## TiMo2GaC2 in P63/mmc
r2SCAN results
optical dielectric constant (real part, 633 nm): 8.7
optical dielectric constant (imaginary part, 633 nm): 20

## CuZn2 in Cmcm
r2SCAN results
interband ε_2 at 3 eV: 20
interband ε_2 at 5 eV: 4.4